MS-B86bl predicts that LiTaTe2 in P63/mmc has an atomic volume of 22.6 A^3/atom.